{"formula": "vanadium tantalum oxide VTaO4", "sg": "Cmc2_1, orthorhombic", "case": "at a pressure of 10 GPa", "xc": "LDA+U", "largest atomic spin magnetic moment [μ_B]": 1.942}
{"formula": "Ti7C3N4", "sg": "I4mm, tetragonal", "case": "at a pressure of 4.5 GPa", "xc": "GGA-PBEsol", "calculated electronic band gap [eV]": 0.00}
{"formula": "Co-Cu-Al compound Co4Cu3Al7", "sg": "P3m1, trigonal", "xc": "MACE-MPA-0 (machine-learned potential)", "bulk modulus K [GPa]": 128}
{"formula": "CsCl-type RuSi", "sg": "Pm-3m, cubic", "case": "-1.5% strain applied along the [001] axis", "xc": "RPBE", "total energy per atom referenced to zero strain [meV atom⁻¹]": 3.866, "uniaxial stress σ (positive in tension) [GPa]": -6.537}